Relaxed structures from a DFT study of interstitial Ni at the Ga core of the 90° Shockley partial in GaAs (F-43m)

They can include metastable forms and reference structures, such as a clean host or a free molecule. Learned potentials proposed many of the starting structures, and made any amorphous part.

The defect in the dipole's cell (As288Ga288Ni), relaxed in r2SCAN:
577
Lattice="19.6274 -19.6999 0.0151 21.968 19.6999 -0.0305 0 0 16.0337" pbc="T T T"
As 20.432 -16.822 0.013
Ga 22.725 -15.995 0.016
As 15.683 -13.53 0.011
As 22.628 -13.538 0.011
Ga 18.005 -12.706 0.013
Ga 24.912 -12.681 0.006
As 10.982 -10.254 0.022
As 17.971 -10.246 0.007
As 24.882 -10.238 0.002
Ga 20.292 -9.432 0.006
As 20.325 -6.973 0.002
As 27.203 -6.995 -0.001
Ga 8.574 -6.158 0.018
Ga 22.643 -6.152 0.001
Ga 29.504 -6.201 0.019
As 8.476 -3.714 0.025
As 22.763 -3.692 -0.004
As 29.559 -3.743 0.011
Ga 3.804 -2.866 0.015
Ga 1.095 0.418 0.024
As 35.446 2.829 0.004
As 21.145 2.872 -0.008
As 14.411 3.054 -0.007
Ga 23.474 3.706 -0.009
Ga 37.759 3.713 -0.011
Ga 16.681 3.788 0.007
As 30.604 6.105 0.031
As 16.735 6.217 0.006
As 23.583 6.16 -0.003
Ga 12.148 6.994 -0.014
Ga 19.023 7.011 -0.002
Ga 25.91 6.97 0.001
Ga 32.941 6.959 0
As 12.137 9.422 -0.006
As 25.941 9.429 -0.001
As 19.034 9.454 0.003
Ga 14.434 10.214 0.029
Ga 28.264 10.245 0.011
Ga 21.328 10.274 -0.006
As 21.282 12.727 -0.009
As 28.228 12.703 -0.005
Ga 16.687 13.47 -0.008
Ga 23.583 13.547 -0.012
As 23.468 16.001 -0.021
Ga 18.846 16.803 -0.02
As 3.432 -0.416 0.081
Ga 7.821 0.407 0.069
Ga 13.765 0.699 0.07
Ga 30.588 3.62 0.085
As 14.404 12.652 0.07
Ga 31.869 -3.015 0.215
As 32.425 -0.625 0.722
Ga 11.43 0.604 1.415
As 34.718 -0.612 1.742
As 12.259 -3.615 1.883
As 28.788 -0.475 1.947
As 15.082 -0.335 1.933
Ga 24.324 0.425 1.928
As 16.983 -16.813 2.013
Ga 19.289 -15.981 2.018
As 19.174 -13.529 2.014
As 26.052 -13.505 1.995
Ga 14.476 -12.743 2.017
Ga 21.481 -12.713 2.013
As 14.47 -10.262 2.009
As 21.443 -10.258 2.008
As 28.308 -10.252 1.999
Ga 30.617 -9.501 2.007
Ga 9.817 -9.398 2.032
Ga 16.804 -9.429 2.013
Ga 23.745 -9.434 2.009
As 30.605 -7.075 2.011
As 16.842 -6.96 2.012
As 23.77 -6.982 2.004
As 9.826 -6.911 2.018
Ga 26.075 -6.178 2.001
Ga 12.184 -6.087 1.955
Ga 19.179 -6.148 2.007
As 5.013 -3.674 2.029
As 19.304 -3.688 2.007
As 26.166 -3.72 1.996
Ga 35.102 -3.031 2.008
Ga 21.642 -2.858 1.996
Ga 28.468 -2.932 2.012
Ga 14.675 -2.776 1.956
As 21.969 -0.409 1.974
Ga 17.417 0.423 1.979
Ga 39.267 0.434 1.973
As 4.245 2.874 2.003
As 17.728 2.876 2.003
As 24.639 2.872 1.984
As 10.956 2.967 1.964
Ga 34.157 3.576 2.009
Ga 20.03 3.7 2.002
Ga 27.01 3.669 1.996
Ga 6.503 3.754 1.968
Ga 13.225 3.815 1.967
As 27.09 6.137 2
As 34.104 6.075 1.996
As 13.273 6.238 2.008
As 20.134 6.157 2.002
Ga 29.437 6.941 2.042
Ga 8.708 7.019 1.963
Ga 15.578 6.989 2.01
Ga 22.44 6.988 2.003
As 15.583 9.425 2.028
As 22.473 9.446 2.002
As 29.462 9.426 2.015
Ga 17.873 10.245 2.008
Ga 24.787 10.27 2.002
As 17.83 12.692 2.008
As 24.756 12.731 1.997
Ga 20.115 13.527 1.997
Ga 27.073 13.565 2.003
As 20 15.98 1.984
Ga 22.28 16.818 1.982
As 21.95 19.275 1.988
Ga 32.889 -6.298 2.117
Ga 7.335 -2.804 2.064
Ga 4.621 0.422 2.075
As 31.71 2.773 2.137
As 32.852 -3.868 2.24
As 6.995 -0.348 2.218
Ga 31.031 0.399 2.453
As 11.782 -0.381 3.66
Ga 11.182 -2.774 3.915
As 38.07 -0.427 3.915
Ga 27.643 0.405 3.901
Ga 35.688 0.418 3.88
As 20.442 -16.821 4.02
Ga 22.736 -15.993 4.025
As 15.681 -13.542 4.016
As 22.623 -13.543 4.019
Ga 18.004 -12.715 4.016
Ga 24.915 -12.723 4.015
As 10.985 -10.266 4.029
As 17.975 -10.256 4.012
As 24.868 -10.277 4.012
Ga 27.162 -9.477 4.008
Ga 13.311 -9.398 4.01
Ga 20.295 -9.439 4.012
As 20.329 -6.981 4.006
As 27.158 -7.044 4.009
As 13.33 -6.913 3.991
Ga 29.466 -6.332 4.014
Ga 22.643 -6.155 4.006
Ga 15.68 -6.096 4.006
Ga 8.672 -6.008 4.027
As 29.458 -3.917 4.001
As 36.233 -3.764 4.032
As 22.759 -3.699 3.998
As 15.773 -3.623 4.005
As 8.692 -3.498 4.032
Ga 3.776 -2.878 4.022
Ga 25.074 -2.88 3.997
Ga 18.156 -2.84 4.004
As 3.426 -0.424 4.027
As 18.48 -0.394 4.024
As 25.345 -0.425 3.969
Ga 1.114 0.423 4
Ga 14.076 0.422 4.012
Ga 20.844 0.424 3.996
As 28.151 2.828 4.023
As 14.295 2.888 3.962
As 21.16 2.873 4
As 35.418 2.86 3.997
As 7.575 3.008 4.004
Ga 16.593 3.693 3.999
Ga 23.491 3.703 3.993
Ga 37.757 3.701 3.98
Ga 9.852 3.837 3.976
As 16.686 6.146 4.012
As 23.6 6.165 4
As 9.845 6.259 3.97
Ga 32.943 6.943 4.01
Ga 12.142 7.024 4.008
Ga 18.985 6.965 4.004
Ga 25.929 6.988 4.001
As 19.012 9.417 4.007
As 12.131 9.451 4.014
As 25.971 9.458 4.001
Ga 14.44 10.199 4.04
Ga 21.309 10.252 4.005
Ga 28.301 10.3 4.01
As 21.269 12.708 4.001
As 28.304 12.784 4
Ga 16.687 13.485 4.02
Ga 23.569 13.532 3.998
As 23.448 15.986 3.989
Ga 18.847 16.821 3.981
Ga 30.571 3.612 4.132
As 30.599 6.097 4.073
As 14.421 12.628 4.08
Ga 31.666 -3.041 4.243
Ga 8.063 0.616 4.281
As 31.151 -0.638 4.77
Ga 10.3 0.602 5.316
As 28.848 -0.622 5.761
As 34.772 -0.478 5.927
Ga 39.243 0.422 5.931
As 10.944 2.919 5.93
As 16.963 -16.822 6.018
Ga 19.277 -15.994 6.024
As 19.166 -13.538 6.024
As 26.047 -13.503 6.037
Ga 14.514 -12.704 6.021
Ga 21.476 -12.723 6.026
As 21.435 -10.267 6.02
As 28.309 -10.254 6.017
As 14.491 -10.239 6.008
Ga 30.612 -9.482 6.035
Ga 9.82 -9.394 6.03
Ga 16.819 -9.416 6.011
Ga 23.738 -9.446 6.016
As 30.602 -7.052 6.041
As 16.853 -6.953 5.999
As 23.756 -6.996 6.014
As 9.828 -6.903 6.029
Ga 26.061 -6.209 6.018
Ga 12.176 -6.056 6.007
Ga 19.188 -6.146 6.006
As 26.126 -3.761 6.012
As 4.996 -3.699 6.016
As 19.313 -3.69 5.996
As 12.23 -3.567 6.007
Ga 28.422 -3.026 5.986
Ga 21.649 -2.861 6.002
Ga 35.075 -2.942 6.019
Ga 7.302 -2.809 6.017
Ga 14.645 -2.778 6.042
As 21.97 -0.413 5.995
Ga 17.334 0.423 6.05
Ga 24.294 0.438 5.987
As 4.233 2.878 6.022
As 17.704 2.869 6.007
As 24.624 2.882 6.005
Ga 13.234 3.72 5.976
Ga 20.02 3.691 6
Ga 26.979 3.699 6
Ga 34.236 3.692 6.039
Ga 6.496 3.757 6.033
As 20.127 6.15 6.007
As 13.26 6.168 5.995
As 27.08 6.16 6.013
As 34.158 6.153 6.013
Ga 8.709 7.011 5.992
Ga 15.558 6.961 6.018
Ga 22.438 6.978 6.003
Ga 29.423 6.973 6.049
As 15.575 9.403 6.04
As 22.47 9.436 6.006
As 29.459 9.45 6.023
Ga 17.869 10.223 6.012
Ga 24.785 10.258 6.005
As 17.837 12.669 6.011
As 24.75 12.717 5.999
Ga 20.114 13.53 6.003
Ga 27.066 13.547 5.998
As 20 15.988 5.99
Ga 22.282 16.827 5.992
As 21.965 19.286 5.969
Ga 32.897 -6.289 6.094
As 6.748 -0.398 6.09
Ga 4.466 0.415 6.056
As 32.864 -3.855 6.173
As 14.946 -0.329 6.157
As 31.91 2.826 6.151
Ga 32.547 0.444 6.459
As 10.188 -0.401 7.612
Ga 10.813 -2.784 7.915
As 25.501 -0.421 7.929
Ga 27.894 0.419 7.894
Ga 35.924 0.393 7.883
As 20.435 -16.823 8.032
Ga 22.729 -15.995 8.038
As 15.684 -13.531 8.029
As 22.63 -13.538 8.032
Ga 18.005 -12.705 8.029
Ga 24.914 -12.682 8.03
As 10.983 -10.252 8.039
As 17.972 -10.244 8.022
As 24.882 -10.239 8.025
Ga 13.318 -9.418 8.013
Ga 20.292 -9.43 8.023
Ga 27.189 -9.45 8.028
As 20.324 -6.971 8.017
As 27.203 -6.998 8.026
As 13.358 -6.947 7.987
Ga 22.642 -6.151 8.017
Ga 29.502 -6.2 8.037
Ga 8.595 -6.12 8.035
Ga 15.705 -6.134 8.01
As 36.223 -3.793 8.005
As 8.5 -3.664 8.034
As 15.83 -3.677 8.002
As 22.762 -3.69 8.011
As 29.558 -3.743 8.029
Ga 3.806 -2.866 8.033
Ga 18.191 -2.864 8.008
Ga 25.081 -2.863 8.008
As 18.536 -0.42 7.999
As 38.218 -0.435 7.967
Ga 1.099 0.418 8.039
Ga 20.856 0.424 7.99
As 35.447 2.829 8.021
As 7.635 2.878 8.011
As 21.149 2.873 8.007
As 28.187 2.858 7.981
As 14.371 3.006 8.005
Ga 23.478 3.709 8.006
Ga 37.76 3.713 8.006
Ga 9.882 3.763 7.953
Ga 16.652 3.756 8.012
As 30.604 6.106 8.047
As 9.849 6.197 7.982
As 16.716 6.19 8.022
As 23.587 6.164 8.012
Ga 12.144 6.98 7.999
Ga 19.009 6.994 8.013
Ga 25.915 6.977 8.018
Ga 32.941 6.96 8.017
As 12.134 9.411 8.008
As 19.025 9.441 8.019
As 25.949 9.438 8.015
Ga 14.43 10.206 8.044
Ga 21.321 10.266 8.01
Ga 28.274 10.261 8.027
As 21.279 12.721 8.007
As 28.245 12.724 8.011
Ga 16.685 13.465 8.008
Ga 23.582 13.544 8.005
As 23.469 16 7.996
Ga 18.844 16.801 7.997
As 3.439 -0.416 8.093
Ga 7.906 0.399 8.07
Ga 30.588 3.621 8.101
As 14.402 12.645 8.086
Ga 31.867 -3.015 8.232
Ga 13.902 0.621 8.236
As 32.424 -0.626 8.74
Ga 11.661 0.587 9.262
As 34.717 -0.614 9.759
As 12.243 -3.581 9.866
Ga 24.331 0.428 9.942
As 10.999 2.899 9.92
As 16.983 -16.814 10.03
Ga 19.288 -15.981 10.035
As 19.173 -13.529 10.031
As 26.058 -13.511 10.019
Ga 14.475 -12.742 10.033
Ga 21.48 -12.712 10.031
As 14.469 -10.261 10.026
As 21.441 -10.257 10.025
As 28.317 -10.288 10.025
Ga 30.615 -9.507 10.021
Ga 9.818 -9.389 10.047
Ga 16.804 -9.43 10.029
Ga 23.744 -9.434 10.029
As 30.603 -7.08 10.025
As 16.842 -6.962 10.029
As 23.769 -6.981 10.022
As 9.829 -6.899 10.034
Ga 26.073 -6.175 10.021
Ga 12.181 -6.058 9.955
Ga 19.178 -6.149 10.024
As 5.019 -3.673 10.045
As 19.306 -3.689 10.025
As 26.164 -3.718 10.014
Ga 35.101 -3.032 10.024
Ga 21.643 -2.856 10.012
Ga 28.466 -2.932 10.029
Ga 14.683 -2.798 9.985
As 28.785 -0.474 9.963
As 15.207 -0.385 10.043
As 21.979 -0.409 9.987
Ga 17.501 0.417 10.028
Ga 39.266 0.433 9.988
As 4.25 2.872 10.027
As 17.729 2.874 10.014
As 24.642 2.874 10
Ga 34.156 3.576 10.025
Ga 6.509 3.75 9.996
Ga 20.029 3.702 10.014
Ga 27.012 3.672 10.012
Ga 13.231 3.819 9.991
As 27.092 6.141 10.016
As 34.104 6.076 10.012
As 13.277 6.239 10.021
As 20.135 6.158 10.017
Ga 8.731 6.97 10.006
Ga 15.581 6.987 10.028
Ga 22.441 6.989 10.017
As 15.583 9.422 10.043
As 22.475 9.447 10.017
As 29.464 9.432 10.031
Ga 17.872 10.243 10.025
Ga 24.788 10.272 10.017
As 17.83 12.691 10.023
As 24.759 12.732 10.012
Ga 20.114 13.526 10.013
Ga 27.077 13.567 10.019
As 20 15.979 10
Ga 22.28 16.817 9.998
As 21.949 19.274 10.001
Ga 32.888 -6.302 10.132
Ga 7.341 -2.804 10.082
Ga 4.635 0.421 10.08
Ga 29.439 6.945 10.057
As 7.014 -0.351 10.203
As 31.709 2.773 10.154
As 32.85 -3.87 10.255
Ga 31.029 0.399 10.469
As 11.768 -0.383 11.579
Ga 11.196 -2.762 11.929
As 38.07 -0.427 11.931
Ga 27.643 0.407 11.919
Ga 35.689 0.417 11.896
As 20.442 -16.821 12.037
Ga 22.735 -15.993 12.044
As 15.679 -13.541 12.033
As 22.623 -13.543 12.036
Ga 18.002 -12.714 12.033
Ga 24.916 -12.726 12.033
As 10.984 -10.263 12.043
As 17.973 -10.256 12.029
As 24.869 -10.279 12.029
Ga 27.167 -9.486 12.022
Ga 13.307 -9.388 12.021
Ga 20.292 -9.438 12.029
As 27.159 -7.051 12.024
As 20.327 -6.981 12.024
As 13.325 -6.901 11.998
Ga 29.466 -6.335 12.029
Ga 22.64 -6.153 12.023
Ga 15.681 -6.105 12.029
Ga 8.672 -6.005 12.046
As 29.457 -3.919 12.017
As 36.232 -3.764 12.047
As 22.759 -3.697 12.016
As 15.777 -3.639 12.034
As 8.7 -3.497 12.049
Ga 3.779 -2.88 12.037
Ga 25.072 -2.875 12.014
Ga 18.161 -2.844 12.025
As 3.427 -0.426 12.029
As 25.344 -0.421 11.987
Ga 1.115 0.423 12.009
Ga 14.052 0.414 12.032
Ga 20.883 0.425 12.023
As 28.15 2.829 12.04
As 14.304 2.89 11.981
As 21.163 2.876 12.014
As 35.416 2.86 12.013
As 7.599 2.993 12.03
Ga 9.928 3.68 12.002
Ga 16.599 3.691 12.014
Ga 23.492 3.706 12.009
Ga 37.755 3.702 11.996
As 9.879 6.149 12
As 16.693 6.148 12.028
As 23.601 6.167 12.015
Ga 32.943 6.945 12.025
Ga 12.142 7.021 12.021
Ga 18.99 6.967 12.02
Ga 25.93 6.989 12.017
As 12.128 9.447 12.026
As 19.016 9.42 12.023
As 25.972 9.459 12.017
Ga 21.311 10.254 12.02
Ga 28.302 10.301 12.027
As 21.27 12.709 12.016
As 28.305 12.784 12.017
Ga 16.686 13.485 12.035
Ga 23.57 13.533 12.013
As 23.45 15.987 12.004
Ga 18.847 16.821 11.997
As 18.539 -0.402 12.063
Ga 30.571 3.613 12.148
As 30.598 6.098 12.089
Ga 14.44 10.197 12.055
As 14.42 12.626 12.095
Ga 31.666 -3.043 12.259
Ga 8.009 0.595 12.291
As 31.15 -0.638 12.786
Ga 10.243 0.474 13.261
As 28.848 -0.622 13.778
As 34.774 -0.478 13.944
Ga 39.245 0.422 13.945
As 16.961 -16.822 14.034
Ga 19.274 -15.994 14.039
As 19.164 -13.538 14.04
Ga 14.512 -12.701 14.036
Ga 21.473 -12.722 14.041
As 21.433 -10.266 14.036
As 28.315 -10.274 14.023
As 14.488 -10.235 14.022
Ga 30.612 -9.485 14.05
Ga 9.819 -9.397 14.046
Ga 16.818 -9.418 14.031
Ga 23.736 -9.445 14.029
As 16.853 -6.958 14.022
As 23.756 -6.995 14.029
As 9.828 -6.908 14.046
Ga 26.061 -6.207 14.028
Ga 12.176 -6.052 14.021
Ga 19.187 -6.148 14.026
As 26.126 -3.759 14.026
As 4.995 -3.702 14.033
As 19.315 -3.692 14.018
As 12.226 -3.566 14.033
Ga 28.423 -3.027 14.002
Ga 21.651 -2.861 14.021
Ga 35.075 -2.942 14.035
Ga 7.309 -2.825 14.038
As 21.982 -0.414 14.028
Ga 24.302 0.439 14.012
As 4.237 2.877 14.037
As 11.093 2.911 14.038
As 17.709 2.877 14.027
As 24.623 2.883 14.023
Ga 20.022 3.693 14.015
Ga 26.978 3.699 14.017
Ga 13.319 3.82 13.998
As 13.297 6.243 14.011
As 20.131 6.153 14.024
As 27.079 6.159 14.03
As 34.157 6.154 14.028
Ga 8.726 6.983 13.99
Ga 15.593 7.002 14.035
Ga 22.44 6.979 14.019
As 22.471 9.437 14.022
As 29.457 9.447 14.04
Ga 17.884 10.242 14.028
Ga 24.784 10.257 14.021
As 17.844 12.683 14.027
As 24.748 12.716 14.016
Ga 20.12 13.539 14.018
Ga 27.062 13.543 14.014
As 20.004 15.995 14.006
Ga 22.285 16.83 14.007
As 21.969 19.289 13.982
As 26.054 -13.509 14.05
As 30.602 -7.054 14.056
Ga 32.897 -6.29 14.109
Ga 14.641 -2.774 14.06
As 6.716 -0.413 14.108
As 14.968 -0.326 14.147
Ga 4.442 0.412 14.069
Ga 17.349 0.428 14.053
Ga 34.236 3.692 14.055
Ga 6.504 3.751 14.05
Ga 29.422 6.971 14.065
As 15.592 9.434 14.057
As 32.864 -3.856 14.189
As 31.909 2.826 14.168
Ga 32.547 0.444 14.475
Ni 11.601 0.894 15.108
As 10.034 -0.597 15.764
Ga 27.897 0.418 15.913
Ga 35.926 0.394 15.9
Ga 13.317 -9.418 16.03
Ga 27.188 -9.445 16.025
As 13.356 -6.948 16.004
Ga 15.702 -6.133 16.029
As 36.225 -3.789 16.022
As 15.828 -3.675 16.019
Ga 10.814 -2.898 15.995
Ga 18.188 -2.861 16.025
Ga 25.082 -2.864 16.025
As 18.522 -0.417 16.019
As 25.505 -0.422 15.952
As 38.222 -0.433 15.983
Ga 20.845 0.424 16.012
As 7.654 2.884 16.023
As 28.187 2.857 15.998
Ga 9.907 3.78 15.977
As 9.85 6.214 16.002
